Calculated properties

compound & space group & case & theory & result \\
\hline
rhombohedral MgLaPd$_2$ intermetallic & R$\bar{3}$m & (11$\bar{2}$0)-oriented surface, 9.0-Å-thick slab & DFT (PBEsol) & density of states N(E) averaged over approximately E$_F$ ± 0.2 eV 0.604 states/eV per atom \\
tetragonal TaGa$_2$Al intermetallic & I4/mmm & (100)-oriented surface, 11.4-Å-thick slab & HSE06 hybrid DFT & density of states N(E) averaged over approximately E$_F$ ± 0.2 eV 0.274 states/eV per atom \\
tetragonal RuPt$_5$ intermetallic & P4/mmm & (101)-oriented surface, 8.0-Å-thick slab & r²SCAN+SOC & density of states N(E) averaged over approximately E$_F$ ± 0.2 eV 1.401 states/eV per atom \\
tetragonal Ti$_2$NbCN$_2$(110) slab & I4mm & 10.7-Å-thick slab & r²SCAN+SOC & density of states N(E) averaged over approximately E$_F$ ± 0.2 eV 0.361 states/eV per atom \\
MgIr2O6 & P42/mnm & (001) surface, 18.5 Å film & vdW-DF3-opt1 & density of states N(E) averaged over approximately E$_F$ ± 0.2 eV 0.571 states/eV per atom \\
WIr$_3$ intermetallic & - & slab cut parallel to the (100) plane, approximately 9 Å in thickness, {0001}-oriented in the parent hexagonal frame, cobalt in place of the outermost iridium & r2SCAN meta-GGA & density of states N(E) averaged over approximately E$_F$ ± 0.2 eV 0.696 states/eV per atom; spin polarization P close to the Fermi level -27.95 %; largest local spin magnetic moment μ$_{spin}$ 1.744 μ_B \\
Ti3V2C5 & C2/m & (010) surface, 8.4 Å film & r²SCAN+rVV10 & density of states N(E) averaged over approximately E$_F$ ± 0.2 eV 0.256 states/eV per atom \\
tetragonal vanadium niobium tantalum carbide V$_2$NbTa$_2$C$_5$(110) slab & I4/mmm & 8.7-Å-thick slab & r2SCAN meta-GGA & density of states N(E) averaged over approximately E$_F$ ± 0.2 eV 0.496 states/eV per atom \\